{"compound": "fluorinated w-ZnO(10-10), 11.9 F nm⁻²", "system": "surface Zn atom (bonded to 2 F and O, and to Cl of the adsorbate; 1.3 Å below the adsorbate-free surface's top heavy atom) beside reacted BCl3 (split into BCl2 (on O) and Cl (on Zn)), areal coverage of 0.75 per square nanometer", "method": "HSE06 ΔSCF on r2SCAN+rVV10 geometries", "remark": "its lab check passed, but had no case like this; the surface is metastable, as it has a lower form; its calibration, in a metal, may not carry over; other products may be lower", "Zn 2p3/2 binding energy (referenced to the vacuum level of the adsorbate-free surface, calibrated to one measured line) [eV]": 1028.83}